Compound  Space group  Theory  Density [g/cm³]  Mean distance to the nearest neighbour [Å]  Lattice constant a [Å]  Lattice constant c [Å]  Mean distance from the Bi site to its 12 nearest neighbours [Å]
Ni$_3$Bi  I4/mmm, no. 139  PBEsol  11.95  2.657  3.790  7.450  2.665